PBEsol + Boltzmann transport with a constant mean free path predicts that LaAl2Ge2 (lanthanum aluminum germanide) (space group P-3m1) (r2SCAN structure) (remark: the same calculation in r2SCAN missed its lab check; so anisotropic that a polycrystal's value can lie far from the mean) has an apparent carrier density from the size of the mean Hall coefficient at 295 K of 1.17 ×10²² cm⁻³ and a Hall mobility at 295 K per nm of mean free path of 2.97 cm²/(V s).
HSE06 + Boltzmann transport with a constant mean free path gives the Y-Cu-In compound Y2Cu2In (space group P4/mbm) (r2SCAN structure) (remark: the same calculation in r2SCAN missed its lab check) an apparent carrier density from the size of the mean Hall coefficient at 295 K of 4.50 ×10²² cm⁻³ and a Hall mobility at 295 K per nm of mean free path of 1.02 cm²/(V s).
LAK + Boltzmann transport with a constant mean free path predicts that the Ti-Ga compound Ti2Ga3 (space group P4/m) (r2SCAN structure) (remark: the same calculation in r2SCAN missed its lab check; the mean Hall coefficient's sign depends on the scattering that is assumed) has an apparent carrier density from the size of the mean Hall coefficient at 295 K of 3.57 ×10²² cm⁻³ and a Hall mobility at 295 K per nm of mean free path of 1.11 cm²/(V s).
r²SCAN + spin-orbit coupling + Boltzmann transport with a constant mean free path predicts that Mg3Ir (space group P63/mmc) (r2SCAN structure) (remark: the same calculation in r2SCAN missed its lab check) has an apparent carrier density from the size of the mean Hall coefficient at 295 K of 5.28 ×10²² cm⁻³ and a Hall mobility at 295 K per nm of mean free path of 0.714 cm²/(V s).
HSE06 + Boltzmann transport with a constant mean free path gives BaPtSi (barium platinum silicide) (space group P213) (r2SCAN structure) (remark: the same calculation in r2SCAN missed its lab check) an apparent carrier density from the size of the mean Hall coefficient at 295 K of 0.441 ×10²² cm⁻³ and a Hall mobility at 295 K per nm of mean free path of 3.21 cm²/(V s).
HSE06 + Boltzmann transport with a constant mean free path predicts that D022 TaNi3 (space group I4/mmm) (r2SCAN structure) (remark: the same calculation in r2SCAN missed its lab check) has an apparent carrier density from the size of the mean Hall coefficient at 295 K of 7.21 ×10²² cm⁻³ and a Hall mobility at 295 K per nm of mean free path of 0.645 cm²/(V s).
LAK + Boltzmann transport with a constant mean free path predicts that SrNiGe (strontium nickel germanide) (space group Pnma) (r2SCAN structure, axes b < a < c) (remark: the same calculation in r2SCAN missed its lab check; so anisotropic that a polycrystal's value can lie far from the mean) has an apparent carrier density from the size of the mean Hall coefficient at 295 K of 1.77 ×10²² cm⁻³ and a Hall mobility at 295 K per nm of mean free path of 1.30 cm²/(V s).
LAK + Boltzmann transport with a constant mean free path gives Ca5Si3 (space group I4/mcm) (r2SCAN structure) (remark: the same calculation in r2SCAN missed its lab check; the structure isn't fully relaxed; its Fermi surface is small, so slight doping could change this greatly; the mean Hall coefficient's sign depends on the scattering that is assumed) an apparent carrier density from the size of the mean Hall coefficient at 295 K of 0.170 ×10²² cm⁻³ and a Hall mobility at 295 K per nm of mean free path of 1.55 cm²/(V s).
LAK + Boltzmann transport with a constant mean free path gives FeB-type YPt (r2SCAN structure, axes b < c < a) (remark: the same calculation in r2SCAN missed its lab check) an apparent carrier density from the size of the mean Hall coefficient at 295 K of 37.7 ×10²² cm⁻³ and a Hall mobility at 295 K per nm of mean free path of 0.101 cm²/(V s).
PBEsol + Boltzmann transport with a constant mean free path predicts that scandium digermanide (ScGe2) (space group Cmcm) (r2SCAN structure, axes c < a < b) (remark: the same calculation in r2SCAN missed its lab check; so anisotropic that a polycrystal's value can lie far from the mean) has an apparent carrier density from the size of the mean Hall coefficient at 295 K of 3.30 ×10²² cm⁻³ and a Hall mobility at 295 K per nm of mean free path of 1.49 cm²/(V s).
HSE06 + Boltzmann transport with a constant mean free path gives Mo5Ge3C (space group P63/mcm) (r2SCAN structure) (remark: the same calculation in r2SCAN missed its lab check; so anisotropic that a polycrystal's value can lie far from the mean) an apparent carrier density from the size of the mean Hall coefficient at 295 K of 1.68 ×10²² cm⁻³ and a Hall mobility at 295 K per nm of mean free path of 2.26 cm²/(V s).
PBEsol + Boltzmann transport with a constant mean free path predicts that the Hf-Zn compound Hf2Zn (space group I4/mmm) (r2SCAN structure) (remark: the same calculation in r2SCAN missed its lab check) has an apparent carrier density from the size of the mean Hall coefficient at 295 K of 1.95 ×10²² cm⁻³ and a Hall mobility at 295 K per nm of mean free path of 2.57 cm²/(V s).
LAK + Boltzmann transport with a constant mean free path gives BaCu8P4 (barium copper phosphide) (space group I4/m) (r2SCAN structure) (remark: the same calculation in r2SCAN missed its lab check; so anisotropic that a polycrystal's value can lie far from the mean) an apparent carrier density from the size of the mean Hall coefficient at 295 K of 1.63 ×10²² cm⁻³ and a Hall mobility at 295 K per nm of mean free path of 1.81 cm²/(V s).
r²SCAN + Boltzmann transport with a constant mean free path gives Y5Ge4 (space group Cmce) (r2SCAN structure, axes b < c < a) (remark: this method missed its lab check; so anisotropic that a polycrystal's value can lie far from the mean) an apparent carrier density from the size of the mean Hall coefficient at 295 K of 0.755 ×10²² cm⁻³ and a Hall mobility at 295 K per nm of mean free path of 2.31 cm²/(V s).
PBEsol + Boltzmann transport with a constant mean free path predicts that Ni4B3 (nickel boride) (space group C2/c) (r2SCAN structure, axes b < a < c) (remark: the same calculation in r2SCAN missed its lab check) has an apparent carrier density from the size of the mean Hall coefficient at 295 K of 5.34 ×10²² cm⁻³ and a Hall mobility at 295 K per nm of mean free path of 0.724 cm²/(V s).
r²SCAN + spin-orbit coupling + Boltzmann transport with a constant mean free path gives Nb5Cu4Si4 (space group I4/m) (r2SCAN structure) (remark: the same calculation in r2SCAN missed its lab check) an apparent carrier density from the size of the mean Hall coefficient at 295 K of 4.22 ×10²² cm⁻³ and a Hall mobility at 295 K per nm of mean free path of 0.513 cm²/(V s).